r2SCAN meta-GGA gives a Sb_Al center in ordered In₀.₅Al₀.₅P (P-4m2) a number of unpaired electrons in the +2 charge state of 0.0, a number of unpaired electrons in the +1 charge state of 1, a number of unpaired electrons in the 0 charge state of 0.0, a number of unpaired electrons in the -1 charge state of 1, a μ_Sb in the PAW sphere at defect charge state q = +1 of 0.09 μ_B and a μ_Sb in the PAW sphere at defect charge state q = -1 of 0.21 μ_B. r2SCAN+rVV10 on rescaled PBEsol geometries gives the step edge parallel to [010] between (100) terraces of W (Im-3m) (obtained from the unreconstructed stepped (701) surface with single-layer steps and 11.1 Å terraces) (remark: this method missed its lab check; not converged with the slab's thickness or the k-mesh; the unreconstructed terrace may be unstable against steps) a formation energy per step-edge period of -112 meV and a step energy per unit length of -35.2 meV/Å. r2SCAN meta-GGA predicts that interstitial vanadium (V, which isn't a vacancy) in cubic Y2O3 (Ia-3) (in the lowest form on its migration path) (remark: not checked against measurements) has a relaxation volume ΔV_rel of the +2 charge state, Fermi energy at the valence band edge of 7.6 Å^3 and a relaxation volume at charge +2, Fermi level at the bottom of the conduction band of 16.3 Å^3. HSE06 hybrid DFT predicts that the Cuᵢ-Ca_Hf complex in monoclinic HfO₂ (P2₁/c) (charge +2, spin 1/2, about C1 symmetry, nucleus: O with 3 Hf at 2.02 to 2.11 Å, 4.91 Å from the atom with the most spin) has an oxygen-17 hyperfine interaction tensor eigenvalue closest to zero of 0.39 MHz, a ¹⁷O HFC principal value Aii (second largest in magnitude) of 0.61 MHz, a ¹⁷O HFC principal value Aii (greatest in magnitude) of -10.0 MHz and a core-polarization contribution to the ¹⁷O isotropic hyperfine coupling constant of 2.90 MHz. transition-state theory on r2SCAN on r2SCAN+rVV10 geometries predicts that one Xe atom in amorphous GeSe2 (remark: not checked against measurements; a learned potential made the glass; uncertain by an order of magnitude or more; a real film may be far more permeable; in some cells what the saddle joins is unconfirmed, or counted from a lower form of the glass, or the top is approximate, as no saddle converged) has a log10 permeability in mol/(m s Pa) at 25 °C (dilute-gas limit, median of 5 cells) of -41.6, a log10 permeability in mol/(m s Pa) at 200 °C (dilute-gas limit, median of 5 cells) of -31.5 and a log10 permeability in mol/(m s Pa) at 400 °C (dilute-gas limit, median of 5 cells) of -26.3. RPBE ΔSCF on r2SCAN+rVV10 geometries gives an N atom (in C6H18N3Sn; bonded to 2 C and Sn, and to Ti of the surface; one of 3 alike) of the adsorbed product of the step Sn(NMe2)4 → Sn(NMe2)3* + NMe2* on bare TiN(100) (coverage 0.86 per nm²) (remark: its lab check passed, but had no case like this; the product may have lower forms; the hole is probably overscreened in this small cell) a N 1s core-level binding energy relative to EF (calibrated against one experimental peak) of 399.10 eV and an EB(N 1s) − EB(substrate N 1s) of 1.88 eV. transition-state theory with Eckart tunneling on PBE0-D3(BJ)//ωB97X-D3(BJ) gives the gas-phase abstraction MoH2Cp2 + F → MoHCp2 + HF (remark: not checked against measurements; in ωB97M-V at 300 °C it's limited by collisions, so only an upper bound; overstated, as the saddle lies below the reactants) a log10 of the high-pressure-limit rate constant (cm³ molecule⁻¹ s⁻¹) at 100 °C of -9.3, a log10 of the high-pressure-limit rate constant (cm³ molecule⁻¹ s⁻¹) at 200 °C of -9.2, a log10 of the high-pressure-limit rate constant (cm³ molecule⁻¹ s⁻¹) at 300 °C of -9.2 and a log10 of the high-pressure-limit rate constant (cm³ molecule⁻¹ s⁻¹) at 400 °C of -9.1. PBEsol ΔSCF on r2SCAN geometries predicts that the Si_B-O_N complex in h-BN (at the measured lattice, charge -2, atom: Si with 2 N at 1.79 to 1.86 Å and 2 B at 2.09 to 2.12 Å, part of the defect) (remark: such values missed their lab check; the frozen core may make Si's shifts 10 to 20% too large) has a Si 2p core-level shift with respect to Si_B in the +1 charge state of -4.35 eV.